compound & system & theory & remark & result \\
\hline
La-doped wurtzite Ga$_{0.75}$Sc$_{0.25}$N with La on 16.7% of cation sites & stress-free, one quasi-random Ga28Sc12La8N48 cell, uniform polarization reversal through the layered hexagonal structure & r2SCAN+rVV10 & - & transition-state cell volume normalised by the number of cation sites 26.40 Å3; c/a ratio at the saddle point 1.352; calculated bandgap energy (at the transition state) 1.51 eV \\
polar orthorhombic (Pca21) Hf0.5Zr0.5O2 & (111) film at -1% biaxial strain, one quasi-random Hf16Zr16O64 cell & r2SCAN+rVV10 & - & volume per cation 33.11 Å3; average polar anion displacement relative to the fluorite structure 0.295 Å; σ$_{in}$-plane, mean (+ tensile, − compressive) -4.1 GPa \\
polar orthorhombic (space group No. 29) HfO$_{2}$ co-substituted with Al (6.25% of cation sites) and Ce (3.12% of cation sites) plus compensating O-site vacancies (1.56% of O sites) & stress-free, one quasi-random Hf29Al2CeO63 cell, uniform polarization reversal with oxygen crossing the cation planes, through Pbcm & r2SCAN+rVV10 & includes an atom's hop to another site & transition-state cell volume normalised by the number of cation sites 32.06 Å3; calculated bandgap energy (at the transition state) 1.98 eV \\
strontium-doped Hf$_{0.5}$Zr$_{0.5}$O$_{2}$ in the polar Pca2_1 phase, Sr on 6.25% of cation sites with compensating V_O on 3.12% of O sites & stress-free, one quasi-random Hf15Zr15Sr2O62 cell & r2SCAN+rVV10 & - & volume per cation 34.02 Å3; average polar anion displacement relative to the fluorite structure 0.277 Å \\